[PBEsol] Ti4ZrC4 in I4/m, #87: bulk modulus B_0 = 213 GPa
[SCAN+rVV10] Pd2AgGa in P4/mmm, #123: volume = 14.9 Å^3/atom